* AlNi₃Hf₂ in P6₃/mmc, No. 194: r²SCAN λ at the reflectance dip 670 nm, reflectivity at the dip 55 %
* Nb6RhPd in Pm-3: r²SCAN volume-normalized absorption cross section of a small nanosphere in water (400–700 nm) 9.6 μm²/μm³, volume-normalized absorption cross section of a small nanosphere in water (700–1350 nm) 2.7 μm²/μm³
* Cu5GaGe in Cmcm: r²SCAN ε″ (interband, 0.5 eV) 106, ε″ (interband, 0.75 eV) 54, ε″ (interband, 1 eV) 28, ε″ (interband, 1.25 eV) 18, ε″ (interband, 1.5 eV) 17, ε″ (interband, 2 eV) 13
* RhMgY₂O₆ in P2₁/c, No. 14: r²SCAN shortest Rh–O distance 1.98 angstrom, shortest Mg–O distance 2.04 angstrom, shortest Y–O distance 2.25 angstrom
* Bi₄Ni₃Hf₃ in I4̄3d, No. 220: r²SCAN shear modulus 56.7 GPa, modulus of elasticity in tension 147 GPa, Poisson's coefficient ν 0.29, volumetric mass density 12.9 g/cm³, hydrostatic bulk modulus 118 GPa, universal elastic anisotropy index 0.10
* Zn₄Ni₂Sc₃ in C2/m, No. 12: r²SCAN ε″ (interband, 0.5 eV) 92, ε″ (interband, 0.75 eV) 59, ε″ (interband, 1 eV) 41, ε″ (interband, 1.25 eV) 32, ε″ (interband, 1.5 eV) 24, ε″ (interband, 2 eV) 16
* NiCoO3 in P-1: r2SCAN+U computed hydrostatic deformation potential of the lowest direct gap (dE/d ln V) 3.91 eV, d ln μ/d ln V of the magnetic moment μ 0.96, hydrostatic bulk modulus 206 GPa
* Fe₁₀YLa in Pmmm, No. 47: r²SCAN formation enthalpy 0.1 eV per atom
* Cr₂C in P3̄m1, No. 164: r²SCAN B0 148 GPa
* AgYO₃ in Pbcm, No. 57: r²SCAN effective mass of electrons 2.50 mₑ
* Pd₂RhSb₄ in C2/m, No. 12: r²SCAN density of states at the Fermi level 0.37 per eV per atom
* ordered LaBr₂.₅Cl₀.₅ in Pm, No. 6: r2SCAN+rVV10 mean atomic volume 30 Å³/atom